We ran r2SCAN+rVV10 on the etch step (*O)2SiF2 + HF(g) → (*O)SiF3 + *OH (HF breaking the Si-O back bond; once the site has reacted with 1 HF) on α-quartz SiO2(10-10) with 7.6 vicinal silanols per nm² (1.31 nm² cell) and found that its slab HOMO energy vs. vacuum before the reaction step is -8.29 eV, its energy of the lowest unoccupied state of the initial slab, referenced to vacuum is -2.08 eV and its dipole change Δμ per cell along the outward surface normal (TS minus starting surface) is -0.24 e Å.
When the etch step (*Ge)GeBr3 → *GeBr + GeBr2(g) (GeBr2 leaving; once the site has reacted with 2 HBr) on H/Ge(100)-(2×1) with H-Ge-Ge-H dimers (1.28 nm² surface cell) is calculated with r2SCAN+rVV10 (remark: its k-points omit Γ, so the gap may be too wide), the slab HOMO energy vs. vacuum before the reaction step is -5.46 eV and the energy of the lowest unoccupied state of the initial slab, referenced to vacuum is -4.12 eV.
We ran r2SCAN+rVV10 on the reaction SbH3(g) → SbH2* + H* (dissociative adsorption; SbH2 goes to the Ga atom and H to the P atom) at two bonded surface atoms (bare Ga and bare P) on bare GaP(110) (1.25 nm² supercell) (remark: its k-points omit Γ, so the gap may be too wide) and found that its slab HOMO energy vs. vacuum before reaction is -5.79 eV and its E_LUMO of the slab vs. vacuum (before the step) is -3.92 eV.
We ran r2SCAN+rVV10 on the reaction SiH3* → SiH2* + H* (decomposition of an adsorbed fragment; the group's H moves to a surface Al atom that is two bonds from its site, and its Si atom bonds to a surface As atom that is three or more bonds from its site) at two bonded surface atoms (Al-SiH3 and As-H) on (110) face of AlAs, otherwise bare (1.36 nm² supercell) (remark: its k-points omit Γ, so the gap may be too wide) and found that its slab HOMO energy vs. vacuum before reaction is -5.92 eV and its E_LUMO of the slab vs. vacuum (before the step) is -4.01 eV.
We ran r2SCAN+rVV10 on a neutral As atom on Si's site in clean Si(001)-2×1, strained by +1.5% in its plane (2.44 nm² cell) (remark: a carrier lies partly on the slab's underside; its k-points omit Γ, so the gap may be too wide; the reference's carrier lies at the surface, so it depends on that one's depth) and found that its highest occupied level of the slab (with As in the third atomic layer (between the dimer rows), relative to vacuum) is -5.01 eV, its lowest unoccupied level of the slab (with As in the third atomic layer (between the dimer rows), relative to vacuum) is -4.90 eV, its highest occupied level of the slab (with As in the third atomic layer (under a dimer row), relative to vacuum) is -5.05 eV and its lowest unoccupied level of the slab (with As in the third atomic layer (under a dimer row), relative to vacuum) is -4.84 eV.
We ran r2SCAN+rVV10 on the reaction B-N-H* + SiH2Cl2 → B-N-SiH2Cl* + HCl (next cycle's ligand exchange; following N-H* + BCl3 → N-BCl2* + HCl and then N-BCl2* + NH3 → N-BCl(NH2)* + HCl and then N-BCl(NH2)* + NH3 → N-B(NH2)2* + HCl; the grafted B is bonded to one NH of the surface) on β-Si3N4(0001) terminated with 6.0 NH2 and 6.0 NH groups per nm² (1.50 nm² supercell) and found that its slab HOMO energy vs. vacuum before reaction is -4.30 eV, its E_LUMO of the slab vs. vacuum (before the step) is -0.56 eV, its energy of the slab's highest occupied state with respect to vacuum after reaction and desorption of any gaseous byproduct is -5.24 eV and its lowest unoccupied energy level of the product slab with respect to vacuum, without any gaseous by-product is -1.21 eV.
When the reaction Si-H* + B(OiPr)3 → Si-B(OiPr)2* + iPrOH (ligand exchange on a hydrogen-ended surface) on Si(100)-2×1 fully terminated by H–Si–Si–H dimers (1.18 nm² supercell) is calculated with r2SCAN+rVV10 (remark: its k-points omit Γ, so the gap may be too wide), the slab HOMO energy vs. vacuum before reaction is -5.25 eV, the E_LUMO of the slab vs. vacuum (before the step) is -3.56 eV and the energy of the slab's highest occupied state with respect to vacuum after reaction and desorption of any gaseous byproduct is -4.70 eV.
We ran r2SCAN+rVV10 on the etch step (*Si)SiH3 → *SiH + SiH2(g) (SiH2 leaving; once the site has reacted with 2 H2) on (100) surface of Si0.5Ge0.5 in the 2×1 reconstruction with one H at each end of every dimer (at the Si that loses its 1.48 Å and 2.35 Å bonds, starting from H at 1.48, 1.48, 1.49 Å and Si at 2.35 Å, 1.22 nm² surface cell) (remark: its k-points omit Γ, so the gap may be too wide; may include the relief of strain in an etched pit; one random arrangement of the alloy) and found that its E_HOMO − E_vac of the slab (after the step, any gaseous product desorbed) is -5.07 eV and its vacuum-aligned lowest unoccupied level of the product slab, free of gaseous products is -3.24 eV.
When the reaction O-H* + TiCl4 → O-TiCl3* + HCl (first ligand exchange) on hydroxylated monoclinic ZrO2(-111) surface bearing 2.3 terminal OH, 2.3 bridging OH and 2.3 H2O per nm² (1.33 nm² supercell) is calculated with r2SCAN+rVV10, the slab HOMO energy vs. vacuum before reaction is -6.65 eV and the E_LUMO of the slab vs. vacuum (before the step) is -2.17 eV.